Task: estimate the DFT-PBEsol result for Mo2Cu3Ag3 (space group Amm2, orthorhombic).
Answer: atomic volume 15 Å^3/atom

Task: estimate the DFT-PBEsol result for MgYZn2Pb (space group I-4m2).
Answer: atomic volume 21 Å^3/atom